Simulation summary

Crystal	Symmetry	Case	Functional	Electronic density of states near the Fermi level (within about 0.2 eV) [states/eV per atom]
hexagonal HfCu₂Al	P6₃/mmc	(101̄0) facet, 3.6 Å slab	HSE06	0.668
La3Au4Sn2	C2/m	(010) surface, 7.0 Å film	r2SCAN+SOC	0.487